Calculated properties

MS1 gives the indium aluminum arsenide In2AlAs3 in P-3m1, #164 an enthalpy of formation of -0.10 eV atom⁻¹.